First-principles data

orthorhombic Mo2C, (001) face, 10.4 Å thin film by DFT (PBE) → WF 3.69 eV; vs experiment: Mo2C (phase not stated): work function 4.74 eV
ordered Si2.5Ge0.5N4 (space group #6), neutral V_N (site 7 of 8), 42-atom supercell, referenced to the pure elements by DFT (PBE) → defect formation enthalpy ΔHf 5.40 eV
BiSb3Te6 (space group #8), neutral Bi_Te (next to 2 Sb), 30-atom supercell, referenced to the pure elements by PBE+D3 (remark: doubtful: it includes the strain energy of another functional's geometry) → defect formation enthalpy ΔHf 0.07 eV
2H-SiC (space group #186) by r2SCAN meta-GGA → calculated band-gap energy 2.66 eV; vs experiment: band gap 3.3 eV (2H)
hcp Cu, (0001) face, 6.2 Å thin film by DFT (PBEsol) → surface energy σ 1.66 J/m^2; vs experiment: Cu (Fm-3m): mean surface energy 1.67 J/m² (near melting point)
CaZrSi2 (space group #38), (010) face, 10.2 Å thin film by r2SCAN meta-GGA → WF 3.65 eV
ordered In0.6Al0.4As (space group #44) by DFT (PBEsol) → unit-cell edge length a 4.184 Å, lattice parameter b 20.93 Å, lattice parameter c 5.904 Å, density 4.966 g/cm^3, avg. NN distance rNN 2.519 Å, minimum nearest-neighbour distance 2.455 Å
La2C2IBr (space group #8) by PBE+D3(BJ) → calculated band-gap energy 0.00 eV